Within DFT (r2SCAN), the (11-20) surface of La5As4Bi (space group R-3m) (6.5 Å film) is found to have a surface energy γ of 1.20 J/m^2.
Within r2SCAN+D3(BJ), the (1 1 0) face of Cu2HgSiSe2Te2 (space group Fmm2) (film thickness 11.8 Å) (remark: doubtful: it includes the strain energy of another functional's geometry) is found to have a surface energy γ of 0.61 J/m^2.
The (11-20) face of PdGaO2 (space group R-3m) (film thickness 8.8 Å) was studied in DFT (r2SCAN), where its surface energy γ equals 1.42 J/m^2.
Within PET-MAD-S 1.6 (machine-learned potential), the (1 1 0) face of TiAgZnIn (space group P4mm) (film thickness 8.4 Å) is found to have a surface energy γ of 1.22 J/m^2.
The (1 0 1) face of Y5Sc4In4 (space group I4/m) (film thickness 4.4 Å) was studied in r2SCAN+D3(BJ), where its surface energy γ equals 1.42 J/m^2.
Within DFT-PBEsol, the (1 1 0) face of MgHf2Ir3 (space group P4/mmm) (film thickness 8.9 Å) is found to have a surface energy γ of 1.97 J/m^2.
Within r2SCAN+SOC, the (1 1 0) face of BiGaSe3 (space group P21/m) (film thickness 13.9 Å) (remark: doubtful: it includes the strain energy of another functional's geometry) is found to have a surface energy γ of 0.20 J/m^2.
The (10-10) surface of Mg4Au3As (space group R-3m) (6.7 Å film) was studied in hybrid DFT (HSE06) (remark: doubtful: it includes the strain energy of another functional's geometry), where its surface energy γ equals 0.77 J/m^2.
Within HISS, the (1 0 0) face of stannous sulfide (space group I4/m) (film thickness 5.5 Å) (remark: doubtful: it includes the strain energy of another functional's geometry) is found to have a surface energy γ of 0.06 J/m^2.
Within PET-MAD-S 1.6 (machine-learned potential), the (11-20) surface of LuTlPo2 (space group R-3m) (4.4 Å film) is found to have a surface energy γ of 0.30 J/m^2.
The (110) surface of RuPtZnAl (space group F-43m) (4.2 Å film) was studied in DFT (r2SCAN), where its surface energy γ equals 2.09 J/m^2.
The (110) surface of RuCoCuAl (space group F-43m) (8.2 Å film) was studied in DFT (r2SCAN) (remark: doubtful: it includes the strain energy of another functional's geometry), where its surface energy γ equals 1.76 J/m^2.
Within DFT-PBEsol, the (0 1 0) face of Ba3Ge4 (space group Immm) (film thickness 10.0 Å) is found to have a surface energy γ of 0.79 J/m^2.
Within vdW-DF2, the (100) surface of Ta7Nb (space group I4/mmm) (11.6 Å film) (remark: doubtful: it includes the strain energy of another functional's geometry) is found to have a surface energy γ of 1.99 J/m^2.
The (1 0 0) face of WMo2Ge6 (space group Fmmm) (film thickness 9.3 Å) was studied in DFT-PBEsol, where its surface energy γ equals 1.95 J/m^2.
Within DFT (r2SCAN), the (1 0 0) face of Ta4Mn (space group I4/m) (film thickness 10.8 Å) is found to have a surface energy γ of 3.05 J/m^2.
Within rVV10, the (110) surface of SrY4Se5 (space group C2/m) (7.7 Å film) (remark: doubtful: it includes the strain energy of another functional's geometry) is found to have a surface energy γ of 1.03 J/m^2.
Within mBEEF, the (1 1 0) face of ZrPtPdIn (space group F-43m) (film thickness 4.6 Å) (remark: doubtful: it includes the strain energy of another functional's geometry) is found to have a surface energy γ of 1.25 J/m^2.
Within HISS, the (001) surface of Cu7GaAl4 (space group P-1) (6.3 Å film) (remark: doubtful: it includes the strain energy of another functional's geometry) is found to have a surface energy γ of 1.11 J/m^2.
Within DFT-PBEsol, the (100) surface of In2GaTe2Se (space group Imm2) (8.4 Å film) is found to have a surface energy γ of 0.37 J/m^2.
Within DFT-PBEsol, the (10-10) face of Sr2Ni4GeSi (space group P-3m1) (film thickness 7.0 Å) is found to have a surface energy γ of 1.60 J/m^2.
The (11-20) face of Li2NbVSe4 (space group P-6m2) (film thickness 5.1 Å) was studied in DFT (r2SCAN) (remark: doubtful: it includes the strain energy of another functional's geometry), where its surface energy γ equals 0.86 J/m^2.
Within DFT-PBEsol, the (1 0 0) face of AgTlI2 (space group I4/mcm) (film thickness 8.2 Å) is found to have a surface energy γ of 0.13 J/m^2.
Within DFT (r2SCAN), the (0 0 1) face of ScMnGe (space group P4/nmm) (film thickness 13.4 Å) (remark: doubtful) is found to have a surface energy γ of 1.01 J/m^2.